Calculated properties

DFT-r2SCAN predicts that the (20-1) surface of Ca2WO5 [C2] (ending in Ca over O, from the bulk band edges) has an IP of 5.55 eV.
r²SCAN with HSE06 band edges gives V<sub>Zn</sub> in rhombohedral ZnInPS [R3m] (remark: further charges may be stable) an unpaired electron number in the q = -1 state of 1 and an unpaired electron number in the q = -2 state of 0.00.
DFT-r2SCAN predicts that a (0001) slab of rhombohedral In<sub>2</sub>Ti<sub>5</sub>N<sub>3</sub> [R-3m] (top layer In, then Ti and N) has a workfunction of 3.99 eV.
DFT-r2SCAN gives a (0 1 1) slab of orthorhombic Y<sub>3</sub>MgAgAu<sub>2</sub>Ga<sub>2</sub> [Amm2] (top layer Ga, then Au) a workfunction of 4.33 eV.
r²SCAN+rVV10 with HSE06 band edges gives O<sub>Te</sub> in monoclinic GaTe (Wyckoff 4i, x = 0.34, y = 0, z = 0.32, growth conditions giving the defect its lowest formation energy) a defect formation energy at the valence band maximum (q = 0) of 1.29 eV, a defect formation energy at the valence band maximum (q = -1) of 2.94 eV and a defect formation energy at the valence band maximum (q = -2) of 4.22 eV.
r²SCAN with HSE06 band edges gives C<sub>O</sub> in triclinic Hf<sub>2</sub>ON<sub>2</sub> [P1] (at (0.22, 0.74, 0.21), Wyckoff 1a) (remark: further charges may be stable) a trap level E<sub>t</sub> − E<sub>v</sub> (4+/2-) of 1.49 eV and a trap depth E<sub>c</sub> − E<sub>t</sub> (4+/2-) of 1.68 eV.
r²SCAN+U+rVV10 gives monoclinic CuMnCl<sub>4</sub> [P2/m] a formation enthalpy of -1.14 eV atom⁻¹.
DFT-r2SCAN gives the (0001) surface of InNbO3 [R-3] (ending in In over 3 O) an outward relaxation of surface In atoms relative to the slab center of 0.00 Å.